| formula | space group | method | result |
|---|---|---|---|
| HgGa2O4 | Fd-3m | HSE06 | computed minimum direct energy gap 2.20 eV; computed band gap with SOC 2.12 eV |
| monoclinic ordered Sc0.25Al0.75N | Cm, monoclinic | r²SCAN | shear modulus of elasticity 90 GPa; Young's modulus (Y) 233 GPa |